Simulation summary

1. scandium(III) nitride (ScN) (Fm-3m), at a pressure of 9 GPa: DFT (PBE) density of states at the Fermi level 0.024 states/eV per atom
2. Na4Zn2CS2 (P4/mmm): DFT (PBE) heat of formation -0.03 eV atom⁻¹
3. MgCaCl4, atomically thin sheet: PBE+D3 ionization potential 8.53 eV
4. TaW (Cmmm), uniaxial strain ε = +3% along [100]: DFT (r2SCAN) volume 17.0 A^3/atom
5. ordered Sn0.25Si0.25Ge0.5 (P3m1): DFT (PBE) volume 25.9 A^3/atom
6. La2FeAlO6 (Fm-3m), at 6 GPa: PBE+U (remark: doubtful) volume 11.3 A^3/atom
7. nickel monoboride (NiB) (Pnma): DFT (PBEsol) density 7.332 g/cm3, average nearest-neighbour interatomic distance 1.947 angstrom, cell parameter a 5.420 angstrom, length of lattice vector b 2.960 angstrom, c-axis length 3.924 angstrom, mean bond length between the Ni site and its 7 nearest neighbours 2.135 angstrom; vs experimental value: NiB (CrB type, Cmcm): density = 7.13 g/cm³
8. CrNbS4 (Cmmm), (001) biaxial strain, ε_∥ = -2.25%, ε_⊥ = 0: PET-OMat-S (machine-learned potential) strain energy per atom 13.84 meV atom⁻¹, average of the two in-plane principal stresses (tension taken as positive) -5.412 GPa